Within r²SCAN, Sr4Pd3Ge (space group Pmm2) (remark: metallic, and in good metals electrons carry most of the heat) is found to have a bulk over shear modulus of 2.58, a longitudinal sound speed of 3.27 km/s, a transverse sound speed of 1.65 km/s, a mean sound speed of 1.86 km/s, a Debye temperature of 181 K and a minimum lattice thermal conductivity of 0.39 W/(m K).

Zr2Sc3S8 (space group C2/m, monoclinic) was studied in r²SCAN, where its interband ε2 (0.5 eV) equals 2.2, its interband ε2 (0.75 eV) equals 4.8, its interband ε2 (1 eV) equals 4.7, its interband ε2 (1.25 eV) equals 2.2, its interband ε2 (1.5 eV) equals 1.8 and its interband ε2 (2 eV) equals 1.7.

NaNF (space group P21/c, monoclinic) was studied in r²SCAN, where its hole mass (along c) equals 2.1 m_e and its hole mass (along b) equals 10 m_e.

Within r²SCAN, Pd4NiCo (space group Cmmm, orthorhombic) is found to have a unscreened plasma energy of free electrons of 5.82 eV, a least unscreened plasma energy over polarisations of 5.26 eV, a lowest plasmon of 7.94 eV, a plasmonic quality −ε1/ε2 at 633 nm of 0.63, a sunlight absorbed by an opaque piece of 29 % and a daylight through a 10 nm film of 20 %.